{"formula": "hexagonal Au2Pt3Ba(30-31)", "sg": "P6/mmm, #191", "xc": "r2SCAN", "work function [eV]": 4.09}
{"formula": "monoclinic RbP3O8", "sg": "Pc, #7", "xc": "r2SCAN", "density [g/cm³]": 2.36, "energy above competing phases [meV/atom]": -1, "cohesive energy [eV/atom]": 5.04}
{"formula": "L12 InLa3(110)", "xc": "r2SCAN", "surface energy [J/m2]": 0.96}
{"formula": "tetragonal Sn8Be7PtAs16", "sg": "I-4, #82", "xc": "r2SCANh", "largest atomic moment [μB]": 0.15, "magnetisation [T]": 0.01}
{"formula": "orthorhombic MoW7Rh16O48", "sg": "Fmmm, #69", "xc": "r2SCAN", "formation energy [eV/atom]": -1.52}
{"formula": "Sr5Ga2Bi", "sg": "I4/mcm", "xc": "r2SCAN+rVV10", "shear modulus [GPa]": 19, "Young's modulus [GPa]": 47}
{"formula": "CsBiTe2", "sg": "R-3m", "xc": "HSE06", "computed least direct gap [eV]": 1.78, "computed band gap with spin-orbit coupling [eV]": 0.77}
{"formula": "triclinic Ag23NaS8F8", "sg": "P1, #1", "xc": "r2SCAN", "bulk modulus [GPa]": 49}
{"formula": "monoclinic La2O4", "sg": "C2/m, #12", "case": "Na substitutional on La", "xc": "r2SCAN, against HSE06's band edges", "defect's deepest level, from the nearer band edge [eV]": 1.67, "peak of the defect's emission [eV]": 2.43, "defect's classical barrier to capture [eV]": 1.25}
{"formula": "tetragonal SnGa2MgAs4(102)", "sg": "I-42m, #121", "xc": "r2SCAN+rVV10", "surface energy [J/m2]": 0.79}
{"formula": "triclinic NaPO3 (sodium metaphosphate)", "sg": "P-1, #2", "xc": "HSE06", "computed band gap [eV]": 7.20}
{"formula": "orthorhombic Cu4YSi2(131)", "sg": "Cmmm, #65", "xc": "r2SCAN", "surface energy [J/m2]": 1.49}
{"formula": "Ga2TeS2", "sg": "I41md", "case": "(110) surface", "xc": "r2SCAN", "remark": "on (110), C next to Ga, H to Ga and S", "barrier to splitting adsorbed CH4 in r2SCAN [eV]": 1.48, "barrier to splitting gaseous CH4 in r2SCAN [eV]": 1.382, "transition-state energy for splitting CH4 in r2SCAN [eV]": 1.38}
{"formula": "trigonal Zr8O2N", "sg": "P-3m1, #164", "xc": "r2SCAN+rVV10", "elongation of the equilibrium shape": 1, "flatness of the equilibrium shape": 1.03, "share of the equilibrium shape on its main form of face [%]": 36.8, "mean surface energy of the equilibrium shape [J/m²]": 1.77, "formation energy of a 5 nm particle [eV per atom]": -1.158, "sphericity of the equilibrium shape": 0.94}
{"formula": "Sr2CdAs2", "sg": "Cmc21", "case": "(021) surface", "xc": "r2SCAN+rVV10", "remark": "may be polar", "surface energy [J/m2]": 0.90}
{"formula": "cubic MoGe63", "sg": "P-43m, #215", "xc": "r2SCAN", "formation energy [eV/atom]": 0.04}
{"formula": "Ruddlesden-Popper Cr2Sr3O7(001)", "xc": "r2SCAN+U", "remark": "with the H2O split", "adsorption energy of H2O on a metal or metalloid ion [eV]": -1.14, "adsorption energy of H2O on a metal or metalloid ion less that of NH3 [eV]": -0.59}
{"formula": "Sr2TaO3N", "sg": "Immm", "xc": "r2SCAN", "formation energy [eV/atom]": -2.75}
{"formula": "Li2SrI4", "sg": "C2/m", "case": "(201) surface", "xc": "r2SCAN+rVV10", "surface energy [J/m2]": 0.21}
{"formula": "rhombohedral Ga2V5B2C", "sg": "R-3m, #166", "xc": "r2SCAN", "formation energy [eV/atom]": -0.49}
{"formula": "orthorhombic Nb3N(001)", "sg": "Pnma, #62", "xc": "LDA", "surface energy [J/m2]": 2.96}
{"formula": "monoclinic MgAg2SiS4(011)", "sg": "Pc, #7", "xc": "r2SCAN+rVV10", "surface energy [J/m2]": 0.51}
{"formula": "trigonal RuHf5Ba24O36", "sg": "P-3, #147", "xc": "r2SCAN", "density [g/cm³]": 6.75, "energy above competing phases [meV/atom]": 48, "cohesive energy [eV/atom]": 5.88}
{"formula": "tetragonal Ce4AsS3", "sg": "I4/mmm, #139", "xc": "PBEsol", "formation energy [eV/atom]": -1.90}
{"formula": "orthorhombic Ge2Te2S(150)", "sg": "Cmc2_1, #36", "xc": "r2SCAN+rVV10", "surface energy [J/m2]": 0.28}
{"formula": "Nb5Te2", "sg": "I4/mmm", "xc": "r2SCAN+rVV10", "shear modulus [GPa]": 24, "Young's modulus [GPa]": 66}
{"formula": "ilmenite-type magnesium metastannate", "sg": "R-3, #148", "xc": "r2SCAN+rVV10", "bulk modulus [GPa]": 164}
{"formula": "InGeSb", "sg": "P-3m1", "xc": "r2SCAN+rVV10", "density [g/cm³]": 5.56, "energy above competing phases [meV/atom]": 146, "cohesive energy [eV/atom]": 3.16, "states at Fermi level [per eV per atom]": 0.11}
{"formula": "triclinic Sn3In4O12", "sg": "P-1, #2", "xc": "r2SCAN", "bulk modulus [GPa]": 181}
{"formula": "Co3PbSn5", "sg": "C2/m", "case": "(310) surface", "xc": "r2SCAN", "work function [eV]": 4.19}
{"formula": "monoclinic SnSrGeO5", "sg": "C2/c, #15", "xc": "r2SCAN", "elongation of the equilibrium shape": 1.04, "flatness of the equilibrium shape": 1.85, "share of the equilibrium shape on its main form of face [%]": 40, "mean surface energy of the equilibrium shape [J/m²]": 1.11, "formation energy of a 5 nm particle [eV per atom]": -2.168, "sphericity of the equilibrium shape": 0.87}
{"formula": "β-sodium ferrite", "experiment": "formation enthalpy = -698.3 kJ/mol (orthorhombic, 298 K)", "xc": "r2SCAN+U", "formation energy [eV/atom]": -1.80}